Computed values

Formula  Symmetry  System  Method  Remark  Result
rhombohedral barium metatitanate  -  Fe_i  DD-RSH-CAM  this charge state isn't settled  nearest-neighbor Fe-O distance (charge state +4) 1.78 Å; nearest-neighbor Fe-O distance (charge state +3) 1.81 Å; nearest-neighbor Fe-O distance (charge state +2) 1.95 Å; nearest-neighbor Fe-O distance (charge state -2) 1.94 Å
rhombohedral lithium metaniobate  R3c, #161  Fe_Li  DD-RSH-CAM  this charge state isn't settled  nearest-neighbor Fe-O distance (charge state +1) 2.09 Å; distance of the Fe atom from the lattice site, charge +1 0.08 Å; nearest-neighbor Fe-O distance (charge state 0) 2.07 Å; distance of the Fe atom from the lattice site, charge 0 0.09 Å; nearest-neighbor Fe-O distance (charge state -1) 2.05 Å; distance of the Fe atom from the lattice site, charge -1 0.13 Å